First-principles data

When hcp Os (crystal structure from r2SCAN) is calculated with LAK + Boltzmann transport with a constant mean free path (remark: not checked against measurements), the transverse orbital magnetoresistance Δρ/ρ at Bλ = 100 T nm (averaged over three axes) is 0.29 %, the transverse orbital magnetoresistance Δρ/ρ at Bλ = 1000 T nm (averaged over three axes) is 10 %, the longitudinal orbital magnetoresistance Δρ/ρ at Bℓ = 100 T nm, averaged over three axes is 0.077 % and the longitudinal orbital magnetoresistance Δρ/ρ at Bℓ = 1000 T nm, averaged over three axes is 2.4 %.